Computed values

Formula & Space group & Functional & Volume per atom [Å³ per atom] \\
\hline
ZnHgCdS$_{3}$ & P3m1, no. 156 & MACE-MPA-0 (machine-learned potential) & 24.5 \\